Calculated properties

crystal, space group, method, crystal density [g cm⁻³], E_hull (compound itself excluded from the hull) [meV/atom], energy of cohesion [eV atom⁻¹], DOS(EF) [per eV per atom]
La2InGe2, P4/mbm, r2SCAN, 6.73, -41, 4.47, 0.47